Crystal  Case  Method  Remark  E<sub>seg</sub> relative to a substitutional site in bulk Ru (negative if bound) [eV]
cobalt at the (20-21)[1-210] symmetric tilt grain boundary in hcp ruthenium  on a Ru site at a distance of 1.2 Å from the grain boundary plane, 1 solute atom per 0.72 nm² of boundary  r2SCAN meta-GGA  this method missed its lab check  -0.34